{"compound": "InHg2AgSe4", "space_group": "I-42m", "method": "r²SCAN+rVV10", "electric field gradient (EFG) V_zz at mercury nuclei [×10²¹ V/m²]": -0.41, "EFG asymmetry parameter η at the Hg site": 0.00, "magnitude of C_Q(Hg) [MHz]": 3.83, "highest pure quadrupole resonance frequency of mercury [MHz]": 1.91}
{"compound": "GaPt2Sc4", "space_group": "R-3m", "method": "r²SCAN", "electric field gradient (EFG) V_zz at platinum nuclei [×10²¹ V/m²]": -1.54, "EFG asymmetry parameter η at the Pt site": 0.00}
{"compound": "Pd9CoTi2", "space_group": "P4/mmm", "method": "r²SCAN", "electric field gradient (EFG) V_zz at titanium nuclei [×10²¹ V/m²]": -0.19, "EFG asymmetry parameter η at the Ti site": 0.08, "magnitude of C_Q(Ti) [MHz]": 1.16, "highest pure quadrupole resonance frequency of titanium [MHz]": 0.248, "electric field gradient (EFG) V_zz at cobalt nuclei [×10²¹ V/m²]": -7.32, "EFG asymmetry parameter η at the Co site": 0.01}
{"compound": "HgAg2Cs3F9", "space_group": "P-3m1", "method": "r²SCAN", "electric field gradient (EFG) V_zz at mercury nuclei [×10²¹ V/m²]": 5.76, "EFG asymmetry parameter η at the Hg site": 0.12, "magnitude of C_Q(Hg) [MHz]": 53.9, "highest pure quadrupole resonance frequency of mercury [MHz]": 27.0}
{"compound": "CdHg2TeSe2", "space_group": "Cmc21", "method": "r²SCAN+rVV10", "electric field gradient (EFG) V_zz at mercury nuclei [×10²¹ V/m²]": -1.52, "EFG asymmetry parameter η at the Hg site": 0.72, "magnitude of C_Q(Hg) [MHz]": 14.2, "highest pure quadrupole resonance frequency of mercury [MHz]": 7.70}
{"compound": "Ga5PtCo4", "space_group": "P4/mmm", "method": "r²SCAN", "electric field gradient (EFG) V_zz at platinum nuclei [×10²¹ V/m²]": 1.98, "EFG asymmetry parameter η at the Pt site": 0.00}
{"compound": "hexagonal GeSb2Te4", "method": "r²SCAN+rVV10", "electric field gradient (EFG) V_zz at antimony nuclei [×10²¹ V/m²]": 0.48, "EFG asymmetry parameter η at the Sb site": 0.00}
{"compound": "ZnAuSr", "space_group": "Pnma", "method": "r²SCAN", "electric field gradient (EFG) V_zz at gold nuclei [×10²¹ V/m²]": 13.0, "EFG asymmetry parameter η at the Au site": 0.11}